Task: estimate the r2SCAN+rVV10 result for BTe [P-3m1].
Answer: E_form 0.14 eV atom⁻¹

Q: What does r2SCAN+U give for NiPd2O3 [P42/mmc]?
A: The E_form is -0.77 eV atom⁻¹.

Q: What does r2SCANh give for NaGaTe2 [No. 33]?
A: The E_form is -0.74 eV atom⁻¹.

Task: estimate the HSE06 hybrid DFT result for TaMoO4 [No. 109].
Answer: E_form -2.42 eV atom⁻¹